Simulation summary

* CaF2 (space group Fm-3m), +1.5% biaxial strain in the (001) plane: PET-OMat-S (machine-learned potential) orientation-averaged phonon thermal conductivity at 300 K 5.109 W/m-K, κL perpendicular to c at 300 K 4.970 W/m-K, lattice thermal conductivity in the c direction at 300 K 5.388 W/m-K, average κL at 300 K (isotopically pure) 5.122 W/m-K [experimental value: unstrained CaF2 (Fm-3m): thermal conductivity 9.7 W/(m K), thermal conductivity 9.71 W/(m K) (298 K); unstrained CaF2 (fluorite, Fm-3m): thermal conductivity 10 W/(m K) (273 K)]
* Hf2N2S (space group P-3m1, no. 164), P = 6 GPa: PET-OMAD-S (machine-learned potential) orientation-averaged phonon thermal conductivity at 300 K 20.34 W/m-K, κL perpendicular to c at 300 K 24.80 W/m-K, lattice thermal conductivity in the c direction at 300 K 11.42 W/m-K, average κL at 300 K (isotopically pure) 20.73 W/m-K
* cubic zinc sulfide, ε_[111] = -0.8%, uniaxial: PET-OMAD-S (machine-learned potential) orientation-averaged phonon thermal conductivity at 300 K 44.12 W/m-K, κL perpendicular to c at 300 K 45.23 W/m-K, lattice thermal conductivity in the c direction at 300 K 41.90 W/m-K, average κL at 300 K (isotopically pure) 51.50 W/m-K [experimental value: ZnS (cubic, F-43m): thermal conductivity 27 W/(m K) (single crystal, undoped); unstrained ZnS (zincblende, F-43m): thermal conductivity 26.4 W/(m K) (273 K, mineral), thermal conductivity 0.264 W/(cm K) (273 K)]
* AlBAs2 (space group P-4m2, no. 115): DFT-PBEsol orientation-averaged phonon thermal conductivity at 300 K 75.09 W/m-K, κL perpendicular to c at 300 K 82.11 W/m-K, lattice thermal conductivity in the c direction at 300 K 61.05 W/m-K, average κL at 300 K (isotopically pure) 76.15 W/m-K
* 6H-silicon carbide (space group P6_3mc, no. 186): PET-OMAD-S (machine-learned potential) orientation-averaged phonon thermal conductivity at 300 K 356.3 W/m-K, κL perpendicular to c at 300 K 400.7 W/m-K, lattice thermal conductivity in the c direction at 300 K 267.5 W/m-K, average κL at 300 K (isotopically pure) 401.2 W/m-K [experimental value: thermal conductivity 4.9 W/(cm K) (6H, 293 K, doping 1e17 cm-3), thermal conductivity 4.9 W/(cm K) (6H, single crystal, in the basal plane, 300 K, n-type, N impurity 1e17 per cm3, longitudinal heat flow), thermal conductivity 273 W/(m K) (6H, single crystal, along c, 300 K, semi-insulating)]
* Zn2SeTe (space group P-4m2, no. 115), P = 2 GPa: PET-MAD-S 1.6 (machine-learned potential) orientation-averaged phonon thermal conductivity at 300 K 17.84 W/m-K, κL perpendicular to c at 300 K 18.28 W/m-K, lattice thermal conductivity in the c direction at 300 K 16.97 W/m-K, average κL at 300 K (isotopically pure) 18.70 W/m-K
* gallium nitride (GaN), ε_[0001] = -3%, uniaxial: PET-OMat-S (machine-learned potential) orientation-averaged phonon thermal conductivity at 300 K 218.3 W/m-K, κL perpendicular to c at 300 K 215.5 W/m-K, lattice thermal conductivity in the c direction at 300 K 223.9 W/m-K, average κL at 300 K (isotopically pure) 290.0 W/m-K [experimental value: GaN (P63mc): thermal conductivity 2 W/(cm K) (single crystal, 1e+18 carriers per cm³, in the basal plane, 298 K, n-type, laser flash), thermal conductivity 2 W/(cm K) (single crystal, 1e+18 carriers per cm³, along c, 298 K, n-type, laser flash); unstrained GaN (wurtzite, P63mc): thermal conductivity 2.25 W/(cm K), or 225 W/(m K) (300 K)]
* InAlSb2 (space group P-4m2, no. 115): PET-OMat-S (machine-learned potential) orientation-averaged phonon thermal conductivity at 300 K 13.54 W/m-K, κL perpendicular to c at 300 K 14.37 W/m-K, lattice thermal conductivity in the c direction at 300 K 11.89 W/m-K, average κL at 300 K (isotopically pure) 13.63 W/m-K
* Al2BAs3 (space group P3m1, no. 156), shear strain of +1.2% between the [1-100] and [0001] directions: PET-MAD-S 1.6 (machine-learned potential) orientation-averaged phonon thermal conductivity at 300 K 46.05 W/m-K, κL perpendicular to c at 300 K 47.22 W/m-K, lattice thermal conductivity in the c direction at 300 K 43.70 W/m-K, average κL at 300 K (isotopically pure) 46.29 W/m-K
* boron suboxide (B6O) (space group R-3m, no. 166): PET-OMat-S+D3(BJ) (machine-learned potential) orientation-averaged phonon thermal conductivity at 300 K 229.7 W/m-K, κL perpendicular to c at 300 K 240.9 W/m-K, lattice thermal conductivity in the c direction at 300 K 207.2 W/m-K, average κL at 300 K (isotopically pure) 268.6 W/m-K
* NaLi7Se4 (space group P-43m, no. 215): DFT-PBEsol orientation-averaged phonon thermal conductivity at 300 K 4.761 W/m-K, average κL at 300 K (isotopically pure) 4.879 W/m-K, orientationally averaged electronic relative permittivity εr,∞ 4.350, long-wavelength refractive index n∞ averaged over polarisation directions 2.086, extraordinary minus ordinary refractive index 0.000
* rock-salt lithium chloride (space group Fm-3m, no. 225), P = 4 GPa: DFT-PBEsol orientation-averaged phonon thermal conductivity at 300 K 9.396 W/m-K, average κL at 300 K (isotopically pure) 9.756 W/m-K